Calculated properties

[r2SCAN] cubic spinel ZnGa₂O₄: lattice thermal conductivity in its best direction at 300 K by the Boltzmann equation in r2SCAN = 23.79 W/(m K)
[r2SCAN] LiVO₃ (P2₁/c, No. 14): lattice thermal conductivity in its best direction at 300 K by the Boltzmann equation in r2SCAN = 2.31 W/(m K)
[r2SCAN] rhombohedral Lu₆MoO₁₂: lattice thermal conductivity in its best direction at 300 K by the Boltzmann equation in r2SCAN = 3.86 W/(m K)
[r2SCAN] CuPN2 (I-42d): lattice thermal conductivity in its best direction at 300 K by the Boltzmann equation in r2SCAN = 16.97 W/(m K), rise in the lattice thermal conductivity in r2SCAN at 300 K with one isotope of each element = 0.3 %
[r2SCAN] monoclinic Y2O3 (C2/m): lattice thermal conductivity in its best direction at 300 K by the Boltzmann equation in r2SCAN = 5.38 W/(m K)
[r2SCAN+rVV10] defect chalcopyrite HgGa₂Te₄ (I4̄, No. 82): lattice thermal conductivity in its best direction at 300 K by the Boltzmann equation in r2SCAN = 1.94 W/(m K)
[r2SCAN] Sr₃TaAs₃O (Pnma, No. 62): lattice thermal conductivity in its best direction at 300 K by the Boltzmann equation in r2SCAN = 4.07 W/(m K)
[r2SCAN] carlfriesite (CaTe₃O₈): lattice thermal conductivity in its best direction at 300 K by the Boltzmann equation in r2SCAN = 5.78 W/(m K)